First-principles data

NaSrRhF₆ (P312) ((0001) in-plane biaxial strain of +1.6%) was studied in HSE, where its computed smallest valence-to-conduction band gap at the same k-point equals 4.663 eV, its strain energy Es equals 1.384 meV/atom and its mean in-plane stress (negative in compression) equals 1.076 GPa. HfSn2TiS8 (C2/m) was studied in HSE (remark: doubtful: it includes the strain energy of another functional's geometry), where its enthalpy of formation equals -0.93 eV atom⁻¹.